monoclinic ZrO2 (P21/c), C on O's site next to Ga on Zr's site, charge +1, at a 3-fold site of O, C1 symmetry / PBEsol at r2SCAN's lattice (remark: the structure may be metastable in r2SCAN) / interatomic distance d_C–O from the defect C, averaged over 2 adjacent O atoms 1.423 angstrom